Calculated properties

HSE06 ΔSCF on r2SCAN+rVV10 geometries predicts that an O atom (in F4HOW; bonded to H and W; donating an H bond to O) of the adsorbed product of the step O-WF5* + H2O → O-WF4(OH)* + HF (earlier: WF6 binds at O-H and loses F as HF) on α-cristobalite SiO2 (101) with silanol number α_OH = 4.9 nm⁻² (single silanols) (surface concentration Γ = 0.61 nm⁻²) (remark: its lab check passed, but had no case like this; the product may have lower forms) has an O 1s core ionization energy (relative to the vacuum level of the surface with no adsorbate, calibrated using one experimental peak) of 538.43 eV and an oxygen 1s core-electron binding energy shift (ΔCEBE) from the same level in the substrate of 0.48 eV.

r2SCAN ΔSCF on r2SCAN+rVV10 geometries gives a surface O atom (bonded to 2 Hf; accepting an H bond from O; 0.4 Å below the surface's top heavy atom; one of 4 alike) of aminated m-HfO2(001) (3.8 μ-NH2 nm⁻², 3.8 μ-OH nm⁻²) (remark: its lab check passed, but had no case like this; the surface is metastable, as it has a lower form) an O 1s binding energy (referenced to the vacuum level, calibrated to one measured line) of 534.07 eV, an oxygen 1s core-electron binding energy shift (ΔCEBE) from the same level in the substrate of -0.64 eV, an initial-state contribution to the substrate-referenced oxygen 1s binding-energy shift of -0.74 eV and an O 1s XPS shift due to final-state effects, measured from the substrate's own peak of 0.10 eV.